Calculated properties

| formula | space group | case | method | remark | result | experimental value |
|---|---|---|---|---|---|---|
| AgInO (silver indium oxide) | P4/mmm | under 2.5 GPa | GGA-PBEsol | doubtful | lattice constant a 3.319 Å; c lattice constant 4.472 Å; average of the 4 shortest interatomic distances from the In site 2.347 Å | - |
| Bi2AuCuS4 | Pm | -0.75% biaxial strain in the (001) plane | MACE-MPA-0 (machine-learned potential) | - | strain energy E<sub>s</sub> 0.540 meV/atom; average in-plane normal stress (+ tensile, − compressive) -0.514 GPa | - |
| K2TaNbO6 | P4/mmm | - | MACE-MPA-0+D3(BJ) (machine-learned potential) | - | cell volume per atom 13.0 Å³ per atom | - |
| CrB-type CaSi | Cmcm | at 8 GPa | DFT-LDA | - | electronic DOS in a window of about ±0.2 eV centered on the Fermi energy 0.457 states/eV per atom | - |
| MgZnO<sub>2</sub> (magnesium zinc oxide) | R3m | - | r²SCAN | doubtful: it includes the strain energy of another functional's geometry | relative energy vs. the P3m1 ordering with 17% heteroatomic pairs -6.973 meV/atom | - |
| Ga6 In2 S3 Se5 | P3m1 | under 1.5 GPa | r2SCAN+rVV10 | - | computed minimum direct band gap 1.193 eV | - |
| Ba1 Cu2 Ge1 O4 | P-3m1 | - | GGA-PBE | - | ΔE<sub>f</sub> -1.00 eV per atom | - |
| Sr<sub>2</sub>ZrNbO<sub>6</sub> (strontium zirconium niobium oxide) | P4/mmm | - | BLYP | - | cell volume per atom 14.4 Å³ per atom | - |
| LiNbO<sub>3</sub> (LN) | Amm2 | - | GGA-PBEsol | - | lowest optical phonon frequency at Γ (imaginary shown as negative) -147.0 cm-1; orientationally averaged electronic relative permittivity ε<sub>r</sub>,∞ 4.926; polarization-averaged long-wavelength refractive index 2.220 | LiNbO3 (R3c): electronic permittivity 4.5 (single crystal, at 1060 nm, square of refractive index at 1.06 um), refractive index 2.3 (at 488 nm, 298 K) |
| Pb1 S1 Se2 Sn2 | P-3m1 | under biaxial strain of -3.6% in the (11-20) plane | GGA-PBEsol | - | lattice constant a 4.101 Å; c lattice constant 9.885 Å; crystal density 7.096 g/cm³; average nearest-neighbor distance 2.826 Å; shortest Pb–X distance (X in the first shell) 2.930 Å; longest Pb bond length in the first coordination shell 3.022 Å | - |
| CdSnO<sub>2</sub> (cadmium tin oxide) | P4mm | under 0.5 GPa | rev-vdW-DF2 | without LO-TO splitting | highest phonon wavenumber at q = 0 (without LO–TO splitting) 467 cm-1 | - |
| Sc2BN3 | P-3m1 | - | GGA-PBEsol | - | cell volume per atom 9.2 Å³ per atom | - |
| AuAlSe2 | - | sheet, +3% biaxial strain in its plane | rSCAN | - | computed minimum direct band gap 1.027 eV | - |
| Ge1 Si3 | Imm2 | under biaxial strain of +0.5% in the (010) plane | GFN1-xTB (tight binding) | - | computed bandgap 0.28 eV | - |
| Ge1 Si1 W1 | I4mm | - | SevenNet-l3i5 (machine-learned potential) | - | bulk modulus B<sub>0</sub> 216 GPa | - |
| TmP (thulium monophosphide) | Fm-3m | - | r2SCAN+D4 | not the ground state | magnetic moment 0.92 μB per atom | - |